According to PET-OMAD-S (machine-learned potential), Mg3Hg2ZnS6 (space group P3m1) has an incompressibility of 59 GPa.
At the LDA level, cubic Ga3InN4 (space group Pm-3m) shows an incompressibility of 224 GPa.
At the SevenNet-l3i5 (machine-learned potential) level, monoclinic Co3NiGeSi3 (space group Pm) (remark: doubtful: it relaxed to a cell whose proportions differ from the given one's by over 8%) shows an incompressibility of 168 GPa.
At the GFN1-xTB (tight binding) level, hexagonal GaN shows an incompressibility of 98 GPa. Experimentally, it has a bulk modulus of 204 GPa (300 K).